First-principles data

Q: What does DFT (PBE) give for Fe6PbBi (P-6m2)?
A: The magnetization M is 1.88 Bohr magnetons per atom.